transition-state theory on optB88-vdW//r²SCAN+rVV10 gives the reaction MoO2Br2 → MoO2Br2* (in which the surface's Si-N bond parts) at a full inhibitor layer of acetic acid (bound by AcOH + NH2* → C2H3O2* + NH3; 4.3 per nm²) on a-Si3N4 with 4.3 NH2/nm² and 4.3 NH/nm² (supercell area 1.16 nm², p_gas = 10 Pa) (remark: not checked against measurements; its edge-sharing tetrahedra may be unusually reactive; one patch of a glass that a learned potential made; the slab has a lower form; with estimated vibrations) an E_a(from adsorbed state, 400 °C) in the Arrhenius rate law of 1.07 eV, a log10(k/s⁻¹) from the adsorbed state at 400 °C of 4.5, a log10 of the rate constant of the reverse reaction in s⁻¹ at 400 °C of 3.9 and a lg(r_f / s⁻¹) per site, reverse reaction excluded, T = 400 °C of -1.6.

DD-PBE0 gives the nitrogen-on-oxygen substitutional defect in amorphous indium-gallium-zinc oxide (In:Ga:Zn molar ratio of 1:4:1) (O position with first-shell Ga at 1.88, 1.89, 2.00 Å in the undefected host, E_F at the CB minimum, (1/2)N2 and (1/2)O2 as energy references) (remark: a learned potential made the glass; not checked against measurements, and a related check on crystals missed; one site in one model; may include the glass's own relaxation; includes a lasting rearrangement of the glass) a formation energy in charge state +1 of 6.87 eV.

PBEsol (partly with r²SCAN force constants) + T-matrix and Boltzmann transport predicts that Sn on Hf's site in monoclinic HfO2 (P21/c) (charge -2, no free-carrier scattering, 1e20 defects/cm³) (remark: the same calculation in r2SCAN missed its lab check on dopants that give free carriers; the defect's scattering is probably a little low; the host's anharmonic force constants fit less well than usual) has a mean inverse phonon lifetime at 1.5 THz from defect-induced force-constant changes alone of 6.5 ns⁻¹, a mean inverse phonon lifetime at 2 THz from defect-induced force-constant changes alone of 32 ns⁻¹, a mean inverse phonon lifetime at 3 THz from defect-induced force-constant changes alone of 79 ns⁻¹, a mean inverse phonon lifetime at 4 THz from defect-induced force-constant changes alone of 69 ns⁻¹, a mean inverse phonon lifetime at 6 THz from defect-induced force-constant changes alone of 92 ns⁻¹ and a mean inverse phonon lifetime at 8 THz from defect-induced force-constant changes alone of 120 ns⁻¹.

B2GP-PLYP-D3(BJ)//ωB97X-D3(BJ) gives the gas-phase dissociative electron attachment e⁻ + GeMeCl3 → GeMeCl2 + Cl⁻ (remark: not checked against measurements) a 0 K thermochemical threshold energy of 0.50 eV.

harmonic transition-state theory on optB88-vdW//rev-vdW-DF2 predicts that the step in which adsorbed CH3C(O)CHO and adsorbed O react to give adsorbed CH3C(O)CO and adsorbed OH on Cu(111) (remark: the same calculation in rev-vdW-DF2 missed its lab check on barriers) has a common logarithm of the rate constant of the forward reaction in s⁻¹ per site, at 200 °C and unit coverages of 2.9, a common logarithm of the rate constant of the forward reaction in s⁻¹ per site, at 300 °C and unit coverages of 4.9, a common logarithm of the rate constant of the forward reaction in s⁻¹ per site, at 400 °C and unit coverages of 6.3 and a log10 of the site-normalized backward rate constant in s⁻¹ at unit coverages, 300 °C of 3.5.

harmonic transition-state theory on r²SCAN+rVV10//rev-vdW-DF2 predicts that the reaction NHNH* → NHN* + H* on Mo/N-terminated β-Mo2N(001) (remark: the same calculation in rev-vdW-DF2 missed its lab check on barriers) has a log10 k_fwd (s⁻¹) at 200 °C of 2.7, a log10 k_fwd (s⁻¹) at 300 °C of 4.6, a log10 k_fwd (s⁻¹) at 400 °C of 5.9, a log10 of the site-normalized backward rate constant in s⁻¹ at unit coverages, 300 °C of 2.3 and a log10 of the fraction of gas-phase collisions with the surface that lead to reaction at 300 °C of 0.0.

optB88-vdW on rev-vdW-DF2 geometries predicts that an ordered monolayer of the phosphonic acid C8H19O3P (R-PO(OH)2 → RPO3H* + ½ H2, R = octyl) on pristine Co(0001) (packing density 4.76 molecules/nm², 1 per supercell) (remark: not checked against measurements; noisy by about 0.05 eV) has a bare-surface work function Φ_0 of 5.24 eV.

PBEsol ΔSCF on r²SCAN geometries predicts that a lead atom occupying an indium lattice site (Pb_In) in bixbyite indium oxide (Ia-3) (charge +1, on the In site with 6 O at 2.13 to 2.23 Å, atom: In with 6 O at 2.11 to 2.26 Å, 3.4 Å from the defect) (remark: such values missed their lab check, which had only other elements) has an In 3d XPS chemical shift vs. the equivalent site in the defect-free crystal of 0.39 eV and an In 3d core-level binding energy shift relative to the average over In sites in the perfect crystal of 0.41 eV.

r²SCAN-D4//ωB97X-D3(BJ) predicts that the gas-phase dissociation GaCl(NEtMe) → GaCl + NEtMe (remark: not checked against measurements) has a bond dissociation energy at 0 K of 0.84 eV.

PBEsol predicts that wurtzite ZnO doped with 50% Mg on the cation sites ((0001) film, -2% biaxial strain, one Zn24Mg24O48 SQS, lowest-barrier unconstrained switching path found, 48 f.u.) (remark: not checked against measurements) has an energy barrier to polarisation reversal, ΔE_b of 57.6 meV per formula unit.

HSE06 predicts that a Si atom (bonded to 1 O at 1.64 Å and 3 Si at 2.31 to 2.36 Å; bonded to the added O; 2.1 Å into the Si from the interface) at interstitial O (charge 0; 0.9 Å into the Si from the interface) in a stack of Si4O5N2 on Si(001) (remark: one small model of the interface) has a ground-state intrinsic atomic orbital (IAO) charge on the silicon atom of 0.55 e.

PBEsol gives Li on Mg's site in MgO (Fm-3m) (charge -1) a nearest-neighbor Li–O distance (6 O atoms) of 2.16 angstrom and a harmonic lithium–oxygen stretch constant for the 6 closest oxygen atoms of -0.6 eV/Å².

r²SCAN-D4//ωB97X-D3(BJ) predicts that the gas-phase ion-pair formation e⁻ + TaOBr → TaO⁺ + Br⁻ + e⁻ (remark: not checked against measurements; a ground state's spin is unsure) has a 0 K thermochemical threshold energy of 8.48 eV.

LDA predicts that wurtzite AlN with 8.33% Mg and 8.33% Ge on the cation sublattice (zero external stress, random alloy modelled by one Al40Mg4Ge4N48 SQS) (remark: not checked against measurements) has a lattice parameter a of 3.109 angstrom and a unit-cell dimension along the c axis of 4.980 angstrom.

rev-vdW-DF2 gives AlBr2Cl* → AlBrCl* + Br* on the Al-terminated Al3Ta(110) surface a TS Al···Br distance (bond cleavage) of 4.97 angstrom, a magnitude of the TS imaginary frequency with the slab atoms held fixed of 16 cm-1, a Q_ads^TS (Bader, net) of -1.18 e and a ZPE correction to E_a,fwd of -0.01 eV.

r²SCAN+rVV10 predicts that a Mn adatom on W(110) (remark: this method missed its lab check on barriers) has an adatom migration barrier for hopping in the most favorable direction of 0.344 eV.

transition-state theory on rev-vdW-DF2//r²SCAN+rVV10 gives the reaction [CH3S]* + Ru(EtCp)2 → EtCp* + [CH3S]Ru(EtCp) (Ru(EtCp)2 = bis(ethylcyclopentadienyl)ruthenium) at a full inhibitor layer of methanethiol (bound by MeSH → CH3S* + ½ H2; 6.2 per nm²) on clean (100)-oriented TiN surface (supercell area 1.78 nm², p_gas = 10 Pa) (remark: not checked against measurements; from a constrained structure, not a true saddle; its electronic state is in doubt; the final products' energy is unknown; with estimated vibrations) a log10(r_net / s⁻¹) per site at 150 °C, competing reactions neglected of -66.2, a log10(r_net / s⁻¹) per site at 250 °C, competing reactions neglected of -53.8 and a log10(r_net / s⁻¹) per site at 350 °C, competing reactions neglected of -45.3.

PBEsol ΔSCF on r²SCAN+rVV10 geometries gives an N atom (bonded to H, and to Al and 2 Ru of the surface) of intact adsorbed NH on RuAl(110) (clean surface) (θ = 1.00 nm⁻²) (remark: its lab check passed, but had no case like this) a N 1s core-electron binding energy (CEBE) from E_F on a scale anchored to one measured line of 397.35 eV.

r²SCAN on r²SCAN+rVV10 geometries gives an F atom (bonded to W; F-W 1.88 Å) of intact adsorbed WF6 on pristine Ru(0001) (θ = 0.99 nm⁻²) a Bader atomic charge q(F) in the electronic ground state of -0.58 e, a Bader charge of F with the core hole (hole charge included) of 0.03 e and an adsorbate Bader electron gain in the core-hole state (overstates charge transfer) of 0.84.

ωB97X-D3(BJ) predicts that gaseous Si(tBu)F3⁺ (doublet, cation of: (tert-butyl)trifluorosilane) has a zero point energy (ZPE) of 3.515 eV.

PBE0-D3(BJ)//ωB97X-D3(BJ) gives the gas-phase ion-pair formation e⁻ + InBr3(thf) → InBr2(thf)⁺ + Br⁻ + e⁻ (thf: tetrahydrofuran) (remark: not checked against measurements) a 0 K thermochemical threshold energy of 6.73 eV.

optB88-vdW//rev-vdW-DF2 gives cyclo[C(CH2CH3)CH2CH2CH2CHCH]* → cyclo[C(CH2CH3)CH2CH2CHCHCH]* + H* on Mo(110) (remark: the same calculation in rev-vdW-DF2 missed its lab check) an intrinsic activation energy of the surface step, from the adsorbed reactant of 0.28 eV.

LAK on r²SCAN geometries gives a Zn atom (bonded to 4 O; 3.93 Å from the defect) (the lower in coupling of 2 such) at an O vacancy holding one H (charge +1; as H on metal; the missing O was bonded to 1 In and 3 Zn; nearest metals Zn at 1.9 Å, Zn at 1.9 Å, Zn at 2.5 Å, In at 2.7 Å and In at 3.3 Å) in amorphous In-Zn oxide (In:Zn = 1:3) (remark: such values missed their lab check; a learned potential made the glass; the structure isn't a minimum in HSE06) a ⁶⁷Zn quadrupole coupling C_Q (eQV_zz/h) of -25.8 MHz.

HSE06 on r²SCAN geometries predicts that a Zn atom (bonded to 5 O; 3.25 Å from the defect) at an O vacancy holding one H (charge -1; as H on metal; the missing O was bonded to 2 Ga and 2 Zn; nearest metals Zn at 1.9 Å, Ga at 2.1 Å, Ga at 2.1 Å, Zn at 2.2 Å and Zn at 3.2 Å) in a-Ga-Zn-O (cation ratio Ga:Zn = 1:1) (remark: such values missed their lab check; a learned potential made the glass; metals trap two of the electrons, and in HSE06 such forms are almost never as stable as charge +1) has a ⁶⁷Zn quadrupole coupling C_Q (eQV_zz/h) of -16.2 MHz.